{"compound": "In₅SrY₄", "space_group": "P4/mmm", "method": "r²SCAN", "electronic DOS in a window of about ±0.2 eV centered on the Fermi energy [states/eV per atom]": 0.517}
{"compound": "FeLaP₂Ru", "space_group": "I-4m2", "system": "(100) face, 3.9 Å film", "method": "r²SCAN", "remark": "doubtful", "electronic DOS in a window of about ±0.2 eV centered on the Fermi energy [states/eV per atom]": 0.646}
{"compound": "SeTe₂Y₃", "space_group": "I4/mmm", "method": "GAM", "electronic DOS in a window of about ±0.2 eV centered on the Fermi energy [states/eV per atom]": 0.497}
{"compound": "body-centered cubic V", "system": "(001) face, 8.9 Å film", "method": "GGA-PBEsol", "electronic DOS in a window of about ±0.2 eV centered on the Fermi energy [states/eV per atom]": 1.028}